Q: What does DFT (r2SCAN) give for LaNi4Ge (space group Cmmm)?
A: The volume per atom is 15 Å³/atom.

Q: What does r2SCAN+SOC give for Ga$_2$Al$_2$N$_3$As (space group Cm)?
A: The volume per atom is 13 Å³/atom.

Q: What does MACE-MPA-0 (machine-learned potential) give for MnNiLaGe$_2$ (space group F222)?
A: The volume per atom is 18 Å³/atom.

Q: What does hybrid DFT (HSE06) give for ZnCuPtSr (space group R3m) (+2.4% uniaxial strain along [1-100])?
A: The volume per atom is 22 Å³/atom.